Calculated properties

clean Si(001)-2×1, reaction SnH4(g) → SnH3* + H* (dissociative adsorption) at neighbouring atoms of two dimers in one row (bare Si and bare Si), 2.36 nm² cell; transition-state theory on rev-vdW-DF2//r2SCAN+rVV10 (remark: r2SCAN+rVV10 missed its lab check on barriers; a barrierless path may exist; a state with two lone dangling bonds may have a lower, spin-polarized form); log10 of the rate of crossing the barrier in s⁻¹ (from the gas at 1 Torr, per free site, 1000 °C) 4.3; log10 of the rate constant of crossing the barrier in s⁻¹ (from the adsorbed state, 400 °C) 11.4; log10 of the rate constant of crossing the barrier in s⁻¹ (from the adsorbed state, 600 °C) 11.6; log10 of the rate constant of crossing the barrier in s⁻¹ (from the adsorbed state, 800 °C) 11.6; log10 of the rate constant of crossing the barrier in s⁻¹ (from the adsorbed state, 1000 °C) 11.7
a-Si3N4 surface at coverages of 4.3 nm⁻² for NH2 and 4.3 nm⁻² for NH, N atom (bonded to 2 C and Hf, and to Si of the surface) of intact adsorbed Hf(NMe2)4, θ = 0.86 nm⁻²; r2SCAN ΔSCF on r2SCAN+rVV10 geometries (remark: its lab check passed, but had no case like this; one small patch, and a learned potential made the glass; the surface is metastable, as it has a lower form; a bond of the surface opens); core-level N 1s binding energy (from the vacuum level of the adsorbate-free surface, calibrated to one measured line) 403.57 eV; core-level N 1s binding-energy shift (relative to the substrate's own line) 2.55 eV; initial-state part of the N 1s shift (relative to the substrate's own line) 2.36 eV; final-state (screening) part of the N 1s shift (relative to the substrate's own line) 0.19 eV
InGaZnO4 with an amorphous structure, 24 Ga atoms, pristine, quenched model 5; LAK on r2SCAN geometries (remark: such values missed their lab check; a learned potential made the glass); mean size of the quadrupole coupling C_Q of ⁷¹Ga (over all) 16.7 MHz; mean size of the quadrupole coupling C_Q of ⁷¹Ga (over the 18 bonded to 4 O) 16.5 MHz; mean size of the quadrupole coupling C_Q of ⁷¹Ga (over the 5 bonded to 5 O) 19.1 MHz
the gas-phase dissociative electron attachment e⁻ + GeF2(OH) → GeF2⁻ + OH; B2GP-PLYP-D3(BJ)//ωB97X-D3(BJ) (remark: not checked against measurements); thermochemical threshold energy at 0 K 1.21 eV